Calculated properties

Task: estimate the r2SCAN with HSE06 band edges result for B_As in luzonite Ga₀.₇₅Al₀.₂₅As in P4̄3m (an ordered alloy, in the growth that favours it most, with chemical potentials relative to the elements of -0.09 eV for B and -0.9 eV for As) (remark: not checked against measurements).
Answer: defect formation energy of the -1 charge state for EF at the valence band edge 2.99 eV, defect formation energy of the -2 charge state for EF at the valence band edge 3.34 eV and E_form (EF at midgap) 1.67 eV

Q: What does rev-vdW-DF2 give for the band of the C-C stretch of CH3 bonded to C (mixed with the rock of CH3 bonded to C; the higher in wavenumber of 2 such; one mode per cell) at the reacting site after the step Si-H* + Hf(NEtMe)4 → Si-NEtMe* + HfH(NEtMe)3 on Si(100)-(2×1):H with one H bonded to each Si of every dimer (1.2 nm² cell) (remark: not checked against measurements; the product may have lower forms)?
A: The IR intensity per cell with the field normal to the surface is 0.1 km/mol.

Q: What does r2SCAN meta-GGA give for N on O's site next to Zn on In's site in bixbyite In2O3 in Ia-3 (in its lowest form at each charge) (remark: not checked against measurements)?
A: The lowest eigenvalue of the elastic dipole tensor in charge state +4, with the Fermi level at the VBM (positive for lattice expansion) is 14.2 eV, the elastic dipole tensor, middle principal component, q = +4, EF at VBM, positive if the defect expands the lattice is 17.4 eV and the maximum eigenvalue of the elastic dipole tensor Pij for q = +4 and EF = E_VBM (positive = expansive) is 20.6 eV.

Q: What does rev-vdW-DF2 give for the band of the O-H stretch of OH bonded to Si (one mode per cell) at the reacting site after the step Ta-O-H* + HfCl4 → Ta-O-HfCl3* + HCl (earlier: TaCl5 binds at O-H and loses Cl as HCl, then H2O replaces the grafted group's Cl with OH, releasing HCl (four times)) on α-cristobalite SiO₂(101) surface with 4.9 single silanol groups per nm² (1.6 nm² cell) (remark: such values missed their lab check in r2SCAN+rVV10; the product may have lower forms)?
A: The harmonic vibrational wavenumber ν̃ is 3660 1/cm.

Task: estimate the r2SCAN meta-GGA result for an O atom (bonded to 1 In, 1 Ga and 1 Zn; 2.74 Å from the defect) (the higher in shift of 2 such) at an O vacancy (charge +2; the missing O was bonded to 2 Ga and 1 Zn; nearest metals Ga at 2.0 Å, Zn at 2.2 Å, Ga at 2.2 Å, Ga at 2.9 Å and Ga at 2.9 Å) in amorphous In-Ga-Zn oxide (In:Ga:Zn = 1:3:2) (remark: not checked against measurements; a learned potential made the glass; without the cell's charged background, about 0.2 eV higher per unit of positive charge; with the core hole its sign may differ).
Answer: initial-state ΔBE(O 1s) vs. the O mean in the defect-free film 0.11 eV and defect-induced initial-state shift in the O 1s binding energy of the same atom 0.49 eV

Q: What does rev-vdW-DF2 give for a 2-atom antimony cluster supported on monolayer HfS₂ in the 1T phase (unreacted with the surface) (remark: the same calculation in r2SCAN+rVV10 missed its lab check)?
A: The ΔE(upright or heaped − flat-lying) is 0.10 eV.

Task: estimate the PBEsol ΔSCF on r2SCAN+rVV10 geometries result for a C atom (in C12H10Co2O6; bonded to H, C and 2 Co) of reacted dicobalt hexacarbonyl tert-butylacetylene (rearranged) on clean m-ZrO₂(1̄11) (coverage 0.75 per nm²) (remark: its lab check passed, but had no case like this; other products may be lower).
Answer: BE(C 1s) relative to E_vac of the surface prior to adsorption (single-line experimental calibration) 290.08 eV

Task: estimate the RPBE//rev-vdW-DF2 result for N₂H₄ on ruthenium(0001) with a chd precoverage of 1.3 per nm² (1.59 nm² cell, chd: 1,3-cyclohexadiene) (remark: the same calculation in rev-vdW-DF2 missed its lab check on clean surfaces; the search may have missed a lower arrangement of the layer).
Answer: Ead (negative = bound) -0.45 eV

Task: estimate the HSE06 hybrid DFT result for a nearest-neighbor Hf_Al–Hf_Al pair in sapphire (Al₂O₃) (charge -1, spin 1/2, about Ci symmetry, nucleus: Hf with 6 O at 2.07 to 2.21 Å, part of the defect and with the most spin, mean of 2 alike) (remark: hardly checked against measurements for such a metal; the orbital term is left out, and may be large; the isotropic part lacks core polarization).
Answer: principal component of A(¹⁷⁷Hf) with the smallest absolute value -2.23 MHz, ¹⁷⁷Hf A-tensor eigenvalue of intermediate magnitude 17.3 MHz and hafnium-177 hyperfine interaction tensor eigenvalue farthest from zero 30.8 MHz

Q: What does HSE06 hybrid DFT give for a nearest-neighbor C_Si–Vac_N pair in β-Si₃N₄ in P6₃/m (on the N site with 3 Si neighbours at a mean 1.73 Å, net spin 0 μB at charge +3 and 1 μB at charge +2) (remark: one charge is never the lowest (negative U); the carrier changes its orbital on the way; such barriers missed their lab check, and real ones can be far lower)?
A: The Marcus barrier for conduction-band electron capture by the +3 charge state is 0.86 eV, the height of the crossing point above the initial-state minimum in the configuration coordinate diagram, hole capture at q = +2 is 0.09 eV and the Marcus activation energy for hole capture by the defect in charge state +2 is 0.06 eV.

Q: What does r2SCAN+rVV10 give for the band of the bend of GeH bonded to three Si (2 modes per cell) at the reacting site after the step O-H* + MoO2Cl2 → O-MoO2Cl* + HCl on Si₀.₅Ge₀.₅(100) with OH on the Si atom and H on the Ge atom of every dimer, alternating sides along the row (1.2 nm² cell) (remark: one random arrangement of the alloy; the product may have lower forms)?
A: The min. harmonic freq. in the band is 562 1/cm and the harmonic wave number of the uppermost mode in the band is 566 1/cm.

Q: What does HSE06-D3(BJ) on r2SCAN+rVV10 geometries give for one Cl atom on free-standing monolayer 1H-WSe₂ with two Se vacancies, one in each face and as close as they can be (remark: r2SCAN+rVV10 missed the one such barrier measured; bonds of the sheet break open; partly strain, at r2SCAN+rVV10's lattice constant)?
A: The permeation barrier across the sheet relative to the landing site is 3.16 eV, the energy of the penetration transition state with respect to the isolated atom is -0.42 eV, the permeation transition-state energy relative to ½ Cl₂ is 0.90 eV and the transition-state energy for passing through, relative to an adatom on the pristine sheet is 0.51 eV.

Task: estimate the r2SCAN meta-GGA result for an O atom (bonded to 2 In, 1 Ga and 1 Zn; to 1 In, 1 Ga and 1 Zn without the defect; 3.79 Å from the defect) at an O vacancy holding one H (charge +1; as H on metal; the missing O was bonded to 1 In, 1 Ga and 1 Zn; nearest metals Zn at 1.9 Å, In at 2.2 Å, In at 3.0 Å, Zn at 3.1 Å and Zn at 3.1 Å) in non-crystalline In–Ga–Zn oxide with [In]:[Ga]:[Zn] = 2:1:3 (remark: not checked against measurements; a learned potential made the glass; includes a lasting rearrangement of the glass; without the cell's charged background, about 0.2 eV higher per unit of positive charge; with the core hole its sign may differ).
Answer: initial-state ΔBE(O 1s) vs. the O mean in the defect-free film 0.33 eV and defect-induced initial-state shift in the O 1s binding energy of the same atom 0.66 eV

Q: What does PBEsol on HSE06 geometries give for Cd on Si's site in 4H-SiC in P63mc (4H polytype, charge +1, spin 3/2, on the hexagonal site of Si, about C3v symmetry, nucleus: Si with 4 C at 1.86 to 1.88 Å, 1.86 Å from the atom with the most spin, mean of 3 alike, the lower in isotropic coupling's size of 2 such)?
A: The N↑ − N↓ in the atom's Voronoi cell is 0.011 electrons.

Task: estimate the DD-PBE0 on HSE06 geometries result for a nearest-neighbor Ti_Al–Zn_Al pair in wurtzite AlN (charge -1, spin 1/2, about Cs symmetry, nucleus: Ti with 4 N at 1.90 to 2.10 Å, part of the defect and with the most spin) (remark: transition-metal guests' couplings missed their lab check; much of the isotropic part may be the PAW potential's error; the orbital term is left out, and may be large).
Answer: A_iso(⁴⁷Ti) 38.4 MHz

Task: estimate the HSE06 on r2SCAN geometries result for an O atom (bonded to 2 In and 1 Ga at 1.82 to 2.12 Å) in non-crystalline In–Ga–Zn oxide with [In]:[Ga]:[Zn] = 3:1:1 (defect-free, quenched sample 7) (remark: such values missed their lab check; a learned potential made the glass).
Answer: ¹⁷O quadrupole coupling C_Q (eQV_zz/h) 5.55 MHz

Q: What does B3LYP-D4/C-PCM give for the second intermediate in the aqueous cleavage of the Si-Ge bond of SiH-Ge at a corner of a ten-atom cage cut from silicon and capped with H, as on a (111) face, with Si elsewhere (a cluster model of SiGe) by water (3 further explicit waters, in pure water, associative path; at this point: with the bond broken and a new group on the center)?
A: The distance between the central Si and the leaving Ge is 4.135 Å, the new Si–O bond length is 1.685 Å and the ∠(new ligand–central atom–leaving group) is 47 degrees.

Q: What does r2SCAN on r2SCAN+rVV10 geometries give for iodine-doped 2H-WS₂ (P63/mmc) at a doping level of 3.7×10²⁰ atoms/cm³ (1% S-site substitution) (bulk layered crystal, periodic array of neutral dopants, at the undoped r2SCAN+rVV10 lattice, no spin-orbit coupling) (remark: not checked against measurements; its carriers are neither clearly free nor bound; the conduction band edge is ill-defined)?
A: The doping-induced shift of the lowest level of the split conduction band edge is -0.117 eV, the unfolding weight of the lowest-energy CBM sublevel is 61 %, the E(2nd-lowest split CBM level, doped) − E_CBM(undoped) is 0.022 eV, the spectral weight of the second-lowest CBM-derived level is 19 %, the shift of the third-lowest component of the split CBM relative to the undoped CBM is 0.084 eV and the spectral weight of the third-lowest component of the split conduction band edge is 13 %.

Q: What does r2SCAN+rVV10 give for a free-standing (111) film of 5 cation layers cut from non-polar orthorhombic (Pbcn) Hf0.5Zr0.5O2 (indexed on a 4.9 × 5.7 × 5.2 Å cell, Hf and Zr in alternate planes, with 2 × (O replaced by NH) on each face per 48 Å² cell) (remark: not checked against measurements; it may have no barrier to the lower form; sensitive to the arrangement of H; only metastable)?
A: The ⟨d_bond⟩ in cation layer 1 from the higher-E_vac face is 2.072 Å, the ⟨d_bond⟩ in cation layer 2 from the higher-E_vac face is 2.090 Å, the ⟨d_bond⟩ in cation layer 3 from the higher-E_vac face is 2.088 Å, the ⟨d_bond⟩ in cation layer 4 from the higher-E_vac face is 2.090 Å and the ⟨d_bond⟩ in cation layer 5 from the higher-E_vac face is 2.076 Å.

Q: What does ωB97X-D3(BJ) give for the product complex of the gas-phase protolysis Pt(MeCp)(CH3)3 + CH3SH → Pt(CH3S)(CH3)3 + MeCpH (singlet; MeCpH: 1-methylcyclopentadiene)?
A: The relative entropy at 298 K and 1 bar (vs. separated reactants) is -180.3 J/(mol K) and the Hirshfeld group charge Q of the atoms originating from the first reactant is 0.20 e.

Task: estimate the HSE06 ΔSCF on r2SCAN+rVV10 geometries result for a surface Hf atom (bonded to 6 O and H; 1.7 Å below the adsorbate-free surface's top heavy atom; one of 2 alike) beside intact adsorbed SiH2(NMe2)2 on hydroxylated monoclinic HfO₂ (1̄11) facet with 2.3 terminal OH and 2.3 μ-OH groups per nm² (coverage 0.76 per nm²) (remark: its lab check passed, but had no case like this; its calibration, in a metal, may not carry over; a bond of the surface opens; less sure for a transition metal in a compound).
Answer: BE(Hf 4f7/2) relative to E_vac of the surface prior to adsorption (single-line experimental calibration) 21.30 eV

Q: What does HSE06 on r2SCAN geometries give for Zn₂SnO₄ (P₄₁₂₂) with Ce replacing 12.5% of the Sn atoms, i.e. 1.5×10²¹ Ce atoms per cm³ (periodic array of neutral dopants, at the undoped r2SCAN lattice, no spin-orbit coupling) (remark: this method missed its lab check)?
A: The calculated doped-minus-undoped band gap difference using the host-like band edges is 0.191 eV.

Q: What does r2SCAN meta-GGA give for Cu segregated to the Σ11 (113)[11̄0] symmetric tilt GB in face-centred cubic Al (substituting for Al, 1.08 solute atoms per nm²)?
A: The minimum Cu-Al distance is 2.62 Å and the Δδn (normal expansion, relative to clean GB) is -0.02 Å.

Task: estimate the PBEsol on r2SCAN geometries result for an Hf atom inserted into amorphous Si₃N₄ (mean over cells' lowest sites) (remark: not checked against measurements; a learned potential made the glass; the guest binds to a flaw of the glass in some cells; this method may prefer other sites).
Answer: (0/2+) level relative to the valence band maximum 1.02 eV